Calculated properties

crystal  space group  system  theory  remark  result
AlFe2Ge  P4/mmm, no. 123  P4/mmm configuration, 67% heteroatomic pairs  DFT-r2SCAN  -  net magnetization 0.07 Bohr magnetons per atom
SnZnRb2Te4  I-42m, no. 121  ε_[001] = -0.5%, uniaxial  DFT-HSE06  -  a 8.960 angstrom; cell parameter along the c axis 7.222 angstrom; density ρ 4.957 g/cm3; mean nearest-neighbor separation 2.952 angstrom; shortest bond length from Sn to its first coordination sphere 2.762 angstrom; longest Sn–neighbour distance in the first coordination sphere 2.762 angstrom
Ir6CrMo  P4/mmm, no. 123  -  MS0  doubtful: it includes the strain energy of another functional's geometry  E_form -0.28 eV atom⁻¹
NbLaBa2O6  C2/m, no. 12  -  DFT-PBEsol  -  K_0 130 GPa